OH-terminated bixbyite In2O3(111) with a bridging OH density of 3.4 nm⁻², surface In atom (bonded to 5 O; 1.5 Å below the adsorbate-free surface's top heavy atom) beside the adsorbed product of the step O-H* + HfCl4 → O-HfCl3* + HCl, θ = 0.56 nm⁻²; r²SCAN on r²SCAN+rVV10 geometries (remark: the product may have lower forms); ground-state partial charge on In from Bader analysis 1.88 e; In Bader charge (core-hole state, incl. hole charge) 2.29 e